First-principles data

With DFT-HSE06, we obtain for Sr4CaAl9 (R-3m) a density of states within about 0.4 eV of the Fermi level of 0.363 states/eV per atom, a shear modulus (Hill average) of 33.46 GPa, a Young's modulus (Hill average) of 80.59 GPa, an elastic constant C11 of 96.71 GPa, an elastic constant C12 of 20.31 GPa and an elastic constant C13 of 19.51 GPa.
Calculations on Heusler-type trimanganese silicide with PBEsol+DMFT yield a largest lasting moment of a d shell in the paramagnet of 2.245 μB and a largest instantaneous moment of a d shell of 2.711 μB.
With r2SCAN+D3(BJ), we obtain for the (100) surface of HfSi2C3 (Imm2) (t_film = 8.0 Å) a surface energy of 2.33 J/m².
Calculations on the neutral F vacancy (site 2 of 3) in BaTiF5 (C2/c) (42-site supercell) with DFT-r2SCAN yield a net spin moment of the cell of 7 μB and a largest spin moment on one atom of 1.224 μB.
With v2-sregTM, we obtain for a substitutional Cd impurity at the Cu site (4-fold site) in paramelaconite (Cu4O3) (on 1 of 16 sublattice sites) a density of states within about 0.4 eV of the Fermi level of 0.227 states/eV per atom, a spin polarisation near the Fermi level of 5.22 %, a net spin moment of the cell of 6.381 μB and a largest spin moment on one atom of 0.557 μB.
Calculations on a substitutional In impurity at the Pd site (4-fold site) in La2Pd3IrSn4 (C222) (on 1 of 9 sublattice sites) with GAM yield a density of states within about 0.4 eV of the Fermi level of 0.667 states/eV per atom.
Calculations on Ga2AlN2As (Imm2) with DFT-r2SCAN yield a density of states within about 0.4 eV of the Fermi level of 0.079 states/eV per atom.
With WC, we obtain for a neutral Al-on-As antisite defect in ordered Ga0.25Al0.75P0.5As0.5 (P-4m2) (32-atom cell, chemical potentials of the pure elements) (remark: doubtful: it includes the strain energy of another functional's geometry) a formation energy of 3.40 eV.